cubic diamond (C), substitutional Fe impurity (Fe_C), charge -1, spin 1/2, about C3v symmetry, nucleus: C with 3 C at 1.49 Å and 1 Fe at 1.75 Å, 1.75 Å from the atom with the most spin / DD-PBE0 on HSE06 geometries / isotropic ¹³C hyperfine coupling constant: -4.79 MHz / anisotropic ¹³C HFC A_aniso (A∥ = A_iso + 2A_aniso): 18.0 MHz / site spin magnetisation (Voronoi-cell integration): 0.133 electrons
4H-SiC (P63mc), Cd on Si's site, 4H polytype, charge +1, spin 3/2, on the hexagonal site of Si, about C3v symmetry, nucleus: C with 4 Si at 1.88 to 1.89 Å, 2.88 Å from the atom with the most spin, mean of 3 alike, the higher in isotropic coupling's size of 2 such / PBEsol on HSE06 geometries / isotropic ¹³C hyperfine coupling constant: 2.58 MHz / anisotropic ¹³C HFC A_aniso (A∥ = A_iso + 2A_aniso): 1.62 MHz / site spin magnetisation (Voronoi-cell integration): 0.046 electrons